Computed values

At the transition-state theory on r²SCAN+rVV10 level, the reaction [C6H5N]H* + Hf(NMe2)4 → [C6H5N]Hf(NMe2)3* + HNMe2 (Hf(NMe2)4 = tetrakis(dimethylamido)hafnium) at a full inhibitor layer of aniline (bound by aniline → C6H6N* + ½ H2; 3.9 per nm²), less one molecule per cell, on Mo(110) + (2×1)-O(3-fold hollow) at θ = 1/2 (1.82 nm² surface unit cell, gas-phase pressure of 10 Pa) (remark: not checked against measurements; from a constrained structure, not a true saddle; with estimated vibrations) shows a log10 of the prefactor of the reaction from the adsorbed state in s⁻¹ at 250 °C of 7.8 and a base-10 logarithm of the unimolecular rate constant from the adsorbed state in s⁻¹ at 250 °C of -7.6.
According to transition-state theory on r²SCAN+rVV10, the reaction RuO4 → RuO4* (between the inhibitors) at a full inhibitor layer of 1-octanethiol (bound by OctSH → C8H17S* + ½ H2; 5.7 per nm²) on bare Ru(0001) (1.57 nm² cell, gas at 10 Pa) (remark: not checked against measurements; from a constrained structure, not a true saddle; the adsorbed precursor is ionized, so this holds only at about one per cell; the inhibitors move aside, over an unknown barrier; the top may be a constrained point on the way into the layer; with estimated vibrations) has a log10 of the prefactor of the reaction from the adsorbed state in s⁻¹ at 250 °C of 12.1 and a base-10 logarithm of the unimolecular rate constant from the adsorbed state in s⁻¹ at 250 °C of 5.9.
According to transition-state theory on r²SCAN+rVV10, the reaction [C4H9S]* + Ru(EtCp)2 → EtCp* + [C4H9S]Ru(EtCp) (Ru(EtCp)2 = bis(ethylcyclopentadienyl)ruthenium) at a full inhibitor layer of butanethiol (bound by BuSH → C4H9S* + ½ H2; 6.1 per nm²), less one molecule per cell, on bare W(110) (1.48 nm² cell, gas at 10 Pa) (remark: not checked against measurements; from a constrained structure, not a true saddle; the reference layer relaxed to a lower form; with estimated vibrations) has a log10 of the prefactor of the reaction from the adsorbed state in s⁻¹ at 250 °C of 12.6 and a base-10 logarithm of the unimolecular rate constant from the adsorbed state in s⁻¹ at 250 °C of -41.1.
At the transition-state theory on r²SCAN+rVV10 level, the reaction Ru(cymene)(chd) → Ru(chd)* + cymene* (Ru(cymene)(chd) = (1,3-cyclohexadiene)(p-cymene)ruthenium) at a full inhibitor layer of aniline (bound by aniline → C6H6N* + ½ H2; 4.5 per nm²), less one molecule per cell, on pristine (100) surface of TiN (1.78 nm² surface unit cell, gas-phase pressure of 10 Pa) (remark: not checked against measurements; from a constrained structure, not a true saddle; its electronic state is in doubt; the inhibitors move aside, over an unknown barrier; with estimated vibrations) shows a log10 of the prefactor of the reaction from the adsorbed state in s⁻¹ at 250 °C of 12.6 and a base-10 logarithm of the unimolecular rate constant from the adsorbed state in s⁻¹ at 250 °C of -38.9.
According to transition-state theory on r²SCAN+rVV10, the reaction Hf(NMe2)4 → C8H23HfN4* + H* (by C-H scission; Hf(NMe2)4 = tetrakis(dimethylamido)hafnium) at a full inhibitor layer of butanethiol (bound by BuSH → C4H9S* + ½ H2; 5.9 per nm²) on clean (100) surface of copper (1.01 nm² surface unit cell, gas-phase pressure of 10 Pa) (remark: not checked against measurements; a surface atom is drawn up, over an unknown barrier; from a constrained structure, not a true saddle; with estimated vibrations) has a log10 of the prefactor of the reaction from the adsorbed state in s⁻¹ at 250 °C of 9.9 and a base-10 logarithm of the unimolecular rate constant from the adsorbed state in s⁻¹ at 250 °C of -31.2.
At the transition-state theory on r²SCAN+rVV10 level, the reaction MoCl5 → MoCl4* + Cl* at a full inhibitor layer of 3-hexyne (bound by hexyne + H* → C6H11*; 2.7 per nm²), less one molecule per cell, on amorphous WO$_3$ slab with a surface OH density of 4.1 per nm², modeling the native oxide on tungsten (1.46 nm² surface unit cell, gas-phase pressure of 10 Pa) (remark: not checked against measurements; one patch of a glass that a learned potential made; with estimated vibrations) shows a log10 of the prefactor of the reaction from the adsorbed state in s⁻¹ at 400 °C of 13.2 and a base-10 logarithm of the unimolecular rate constant from the adsorbed state in s⁻¹ at 400 °C of 6.4.
At the transition-state theory on r²SCAN+rVV10 level, the reaction [C2H3O2]* + CoCp(CO)2 → [C2H3O2]Co(C5H5)(CO)* + CO (CoCp(CO)2 = dicarbonyl(cyclopentadienyl)cobalt) at a full inhibitor layer of acetic acid (bound by AcOH + OH* → C2H3O2* + H2O; 0.7 per nm²) on SiOCH model surface of methylated a-SiO$_2$ (2.8 Si-CH$_3$/nm², 1.4 OH/nm²) (1.45 nm² surface unit cell, gas-phase pressure of 10 Pa) (remark: not checked against measurements; one patch of a glass that a learned potential made; the slab may have a lower form; with estimated vibrations) shows a log10 of the prefactor of the reaction from the adsorbed state in s⁻¹ at 250 °C of 12.3 and a base-10 logarithm of the unimolecular rate constant from the adsorbed state in s⁻¹ at 250 °C of -8.6.
At the transition-state theory on r²SCAN+rVV10 level, the reaction HfCl4 → HfCl3* + Cl* at a full inhibitor layer of FC6H4NH2 (bound by FC6H4NH2 + OH* → C6H5NF* + H2O; 3.3 per nm²), less one molecule per cell, on amorphous HfO2 with 6.7 OH per nm² (1.19 nm² cell, gas at 10 Pa) (remark: not checked against measurements; one patch of a glass that a learned potential made; with estimated vibrations) shows a log10 of the prefactor of the reaction from the adsorbed state in s⁻¹ at 250 °C of 12.7 and a base-10 logarithm of the unimolecular rate constant from the adsorbed state in s⁻¹ at 250 °C of -0.2.
At the transition-state theory on r²SCAN+rVV10 level, the reaction Ru(EtCp)2 → C14H17Ru* + H* (by C-H scission, with the H going to the surface's N; Ru(EtCp)2 = bis(ethylcyclopentadienyl)ruthenium) on bare TaN(100) (cubic, distorted) (1.54 nm² surface unit cell, gas-phase pressure of 10 Pa) (remark: this method missed its lab check on sticking probabilities; a structure isn't fully relaxed; the ideal slab's distortion is peculiar to this cell; with estimated vibrations) shows a log10 of the prefactor of the reaction from the adsorbed state in s⁻¹ at 250 °C of 12.4 and a base-10 logarithm of the unimolecular rate constant from the adsorbed state in s⁻¹ at 250 °C of 0.3.
According to transition-state theory on r²SCAN+rVV10, the reaction Zr(NMe2)4 → C8H23N4Zr* + H* (by C-H scission; Zr(NMe2)4 = tetrakis(dimethylamido)zirconium) on disordered RuO2 layer on Ru(0001), with 3.8 OH per nm² (a model of ruthenium's native oxide) (1.57 nm² cell, gas at 10 Pa) (remark: this method missed its lab check on sticking probabilities; includes a change of the surface's moments; includes a rearrangement of the surface; its electronic state is in doubt; one patch of a glass that a learned potential made; with estimated vibrations) has a log10 of the prefactor of the reaction from the adsorbed state in s⁻¹ at 250 °C of 12.8 and a base-10 logarithm of the unimolecular rate constant from the adsorbed state in s⁻¹ at 250 °C of -0.7.
At the transition-state theory on r²SCAN+rVV10 level, the reaction O-H* + MoO2Cl2 → O-MoO2Cl* + HCl at a full inhibitor layer of pinacolborane (bound by HBpin + H* → BC6H12O2* + H2; 2.7 per nm²) on amorphous Al2O3 with 7.2 OH per nm² (1.11 nm² cell, gas at 10 Pa) (remark: not checked against measurements; from a constrained structure, not a true saddle; one patch of a glass that a learned potential made; the slab has a lower form; with estimated vibrations) shows a log10 of the prefactor of the reaction from the adsorbed state in s⁻¹ at 400 °C of 11.6 and a base-10 logarithm of the unimolecular rate constant from the adsorbed state in s⁻¹ at 400 °C of 5.3.
At the transition-state theory on r²SCAN+rVV10 level, the reaction Ru(C5H5)(CO)2* + H2 → RuH(CO)2* + CpH on O-Ru(C$_5$H$_5$)(CO)$_2$*-bearing amorphous Ta$_2$O$_5$ (4.7 OH per nm²) from O-H* + Ru(C5H5)(C2H5)(CO)2 → O-Ru(C$_5$H$_5$)(CO)$_2$* + C$_2$H$_6$ (1.27 nm² surface unit cell, gas-phase pressure of 10 Pa) (remark: not checked against measurements; a higher saddle may lie on the way; one patch of a glass that a learned potential made; the slab has a lower form) shows a log10 of the prefactor of the reaction from the adsorbed state in s⁻¹ at 250 °C of 10.2 and a base-10 logarithm of the unimolecular rate constant from the adsorbed state in s⁻¹ at 250 °C of -2.3.
According to transition-state theory on r²SCAN+rVV10, the reaction [C4H7O]* + MoCl5 → Cl* + [C4H7O]MoCl4* at a full inhibitor layer of butanal (bound by butanal → C4H7O* + ½ H2; 6.1 per nm²) on clean (0001) surface of cobalt (1.47 nm² surface unit cell, gas-phase pressure of 10 Pa) (remark: not checked against measurements; a structure isn't fully relaxed; an upper limit; from a constrained structure, not a true saddle; the adsorbed precursor is ionized, so this holds only at about one per cell; the top may be a constrained point on the way into the layer; the true top may be higher; with estimated vibrations) has a log10 of the prefactor of the reaction from the adsorbed state in s⁻¹ at 400 °C of 12.1 and a base-10 logarithm of the unimolecular rate constant from the adsorbed state in s⁻¹ at 400 °C of -12.7.
At the transition-state theory on r²SCAN+rVV10 level, the reaction O-[C6H11]* + Hf(NMe2)4 → O-Hf(NMe2)3* + [C6H11]NMe2 (Hf(NMe2)4 = tetrakis(dimethylamido)hafnium) at a full inhibitor layer of 3-hexyne (bound by hexyne + H* → C6H11*; 2.7 per nm²), less one molecule per cell, on amorphous MoO3 with 4.1 OH per nm² (a model of molybdenum's native oxide) (1.46 nm² cell, gas at 10 Pa) (remark: not checked against measurements; from a constrained structure, not a true saddle; its electronic state is in doubt; one patch of a glass that a learned potential made; with estimated vibrations) shows a log10 of the prefactor of the reaction from the adsorbed state in s⁻¹ at 250 °C of 11.8 and a base-10 logarithm of the unimolecular rate constant from the adsorbed state in s⁻¹ at 250 °C of 1.7.
According to transition-state theory on r²SCAN+rVV10, the reaction Ge-H* + MoOCl4 → Ge-(MoOCl4·H)* on Si$_{0.5}$Ge$_{0.5}$(100) terminated with OH on the Si atom and H on the Ge atom of every dimer, on alternate sides of the row (1.22 nm² surface unit cell, gas-phase pressure of 10 Pa) (remark: this method missed its lab check on sticking probabilities; an electron probably moves on adsorption; one random arrangement of the alloy; with estimated vibrations) has a log10 of the prefactor of the reaction from the adsorbed state in s⁻¹ at 250 °C of 11.6 and a base-10 logarithm of the unimolecular rate constant from the adsorbed state in s⁻¹ at 250 °C of -0.5.
According to transition-state theory on r²SCAN+rVV10, the reaction O-[C3H9Si]* + TiCl4 → O-TiCl3* + [C3H9Si]Cl at a full inhibitor layer of (dimethylamino)trimethylsilane (bound by SiMe3(NMe2) + H* → SiC3H9* + C2H7N; 3.4 per nm²), less one molecule per cell, on amorphous TiO$_2$ surface with an OH density of 4.1 nm⁻² (1.46 nm² surface unit cell, gas-phase pressure of 10 Pa) (remark: not checked against measurements; one patch of a glass that a learned potential made; with estimated vibrations) has a log10 of the prefactor of the reaction from the adsorbed state in s⁻¹ at 250 °C of 13.1 and a base-10 logarithm of the unimolecular rate constant from the adsorbed state in s⁻¹ at 250 °C of -0.2.
At the transition-state theory on r²SCAN+rVV10 level, the reaction MoO2Cl2 → MoO2Cl* + Cl* at a full inhibitor layer of 3-hexyne (bound by hexyne + H* → C6H11*; 2.8 per nm²), less one molecule per cell, on wurtzite CoO(0001) with 5.7 bridging OH per nm² (a model of cobalt's native oxide) (1.40 nm² cell, gas at 10 Pa) (remark: not checked against measurements; a lower path may exist; a surface atom is drawn up, over an unknown barrier; from a constrained structure, not a true saddle; the rate leaves out the wait in a deeper state, so may be far too fast; the reference layer relaxed to a lower form; the top may be a constrained point on the way into the layer; with estimated vibrations) shows a log10 of the prefactor of the reaction from the adsorbed state in s⁻¹ at 400 °C of 13.6 and a base-10 logarithm of the unimolecular rate constant from the adsorbed state in s⁻¹ at 400 °C of -2.5.